First-principles data

| compound | system | theory | remark | log_10 of the 200 °C dilute-gas permeability through that cell, expressed in mol s⁻¹ m⁻¹ Pa⁻¹ | log_10 of the 400 °C dilute-gas permeability through that cell, expressed in mol s⁻¹ m⁻¹ Pa⁻¹ | log_10 of the 900 °C dilute-gas permeability through that cell, expressed in mol s⁻¹ m⁻¹ Pa⁻¹ |
|---|---|---|---|---|---|---|
| low-density amorphous SiO₂ | one CO2 molecule, at the limiting aperture of a single model cell, centered 3.01 Å from the closest atom of the undeformed glass, with a nearest contact of 3.00 Å from diffusant C to network O | transition-state theory on r²SCAN+rVV10 | not checked against measurements; the glass is a bond-switching model; what the saddle joins is unconfirmed; a lower path may be missing; the top is approximate, as no saddle converged; uncertain by an order of magnitude or more; a real film may be far more permeable | -11.5 | -12.2 | -12.8 |